Simulation summary

We ran HSE on Rh$_6$AgCu (C2/m, no. 12) and found that its heat of formation is 0.1 eV atom⁻¹.

We ran r²SCAN+rVV10 on NiAgCu$_5$ (R3m, no. 160) (-1% isotropic strain within the (0001) plane) and found that its density of states within about 0.2 eV of the Fermi energy is 0.417 states/eV per atom.

We ran GGA-PBEsol on Y$_3$GaO$_6$ (Cmc2$_1$, no. 36) (+2.4% strain applied along the [100] axis) and found that its strain energy is 4.869 meV/atom and its uniaxial stress (tension positive) is 5.166 GPa.

We ran HISS on Sr$_4$In$_2$Zn$_6$Sn$_3$Ge$_5$ (Fmm2, no. 42) (+0.75% isotropic strain within the (001) plane) and found that its density of states within about 0.4 eV of the Fermi energy is 0.147 states/eV per atom.

When BaSiO$_3$ (R$\bar{3}$m, no. 166) is calculated with DSH, the computed minimum vertical band gap is 7.216 eV.

We ran PET-OMAD-S (machine-learned potential) on In2GaPAs2 (Pm) and found that its arithmetic mean of the Voigt and Reuss shear moduli is 28.93 GPa, its polycrystalline Young's modulus (Hill) is 74.75 GPa, its polycrystalline Poisson's ratio ν (Hill average) is 0.292, its Vickers hardness H$_V$ from an empirical formula is 4.369 GPa, its longitudinal sound velocity v$_l$ (polycrystalline) is 4.342 km/s and its transverse sound velocity v$_t$ of the polycrystalline aggregate is 2.354 km/s.

When C10H6B2F4N4 (C2/m) (at 6 GPa) is calculated with G0W0+BSE, the exciton binding energy (lowest direct state) is 0.993 eV, the excitation energy of the lowest-lying bright excitonic state is 5.136 eV and the refractive index at λ = 589 nm from the Bethe–Salpeter equation is 1.826.

When Au3AgIn3Sb2 (I-4m2) (-3% biaxial strain in the (110) plane, other dimensions held) is calculated with r²SCAN, the nearest-neighbor distance averaged over all atoms is 2.765 Å, the smallest first-neighbour distance of antimony is 2.787 Å and the largest Sb–ligand distance in the first coordination shell is 3.345 Å.